Formula; Symmetry; Theory; net magnetic moment μ [μ_B/atom]
AcBeGa; P63/mmc, #194; r²SCAN; 0.12
Tl3Fe2Cl9; P-3m1, #164; PBE+U; 0.00
VIrGe; F-43m, #216; r²SCAN; 0.00
Zn3FeScO6; R3m, #160; r2SCAN+U; 0.00
RbTh2Se6; Immm, #71; HSEsol; 0.00
Ni3Sn; Fm-3m; r²SCAN; 0.00
ScZr3Cl4; C2/m, #12; r2SCAN+D4; 0.00
Li6GaSi; Cm; r²SCAN; 0.00
RbCoCrF6; C2/m, #12; r2SCAN+U; 0.00
Ti2WB6; P6/mmm; r²SCAN; 0.00
IrPSe; P213, #198; HSE06+D3; 0.00
ideal β-cristobalite germanium dioxide; Fd-3m, #227; HSE; 0.00
Na2PaF7; C2/c, #15; r2SCAN+rVV10; 0.00
MoMnP; Pnma; r²SCAN; 0.00
sodium scandium tetrafluoride; I41/a, #88; r²SCAN; 0.00
lutetium tantalate; Cmcm, #63; GGA-PBE; 0.00